Simulation summary

crystal  symmetry  case  theory  remark  electron band mass [m₀]
tetragonal CdTe2Zn  No. 115  +2.4% biaxial strain in (110), no Poisson relaxation  GGA-PBEsol  -  0.06
trigonal GeMg2O4  No. 164  +0.5% (0001) biaxial strain  GGA-PBE  -  0.37
ZrGeO4  P-4m2  -  GGA-PBEsol  -  0.26
rhombohedral AsLiO3  No. 167  +1.5% (0001) biaxial strain  GLLB-SC  -  0.56
orthorhombic IrNbS  No. 31  -  DFT-LDA  -  0.61
cubic CdGa4MgO8  No. 216  -  GGA-PBEsol  -  0.24
hexagonal GaInSe2  No. 186  -  PBE+D3(BJ)  -  0.08
tetragonal GeO2Sn  No. 99  -  vdW-DF2  doubtful  0.61